With RPBE//r2SCAN+rVV10, we obtain for the reaction Al* + 3 F* + iPrOH(g) → Al vacancy + AlF2(OiPr)(g) + HF(g) at a top Al atom (originally bonded to 6 F) on six-coordinate site of α-AlF3(01-12) (cell area 1.92 nm²) (remark: r2SCAN+rVV10 missed its lab check on which materials etch) a ΔE_overall per atom removed of 3.85 eV.

With ωB97M-V//r2SCAN+rVV10, we obtain for the reaction Zr* + 4 CH3OH(g) → Zr vacancy holding 4 H + Zr(OCH3)4(g) at a top Zr atom (originally bonded to 6 O) on bare monoclinic ZrO2(-111) (1.33 nm² cell) (remark: r2SCAN+rVV10 missed its lab check on which materials etch) a ΔE_overall per atom removed of -0.44 eV.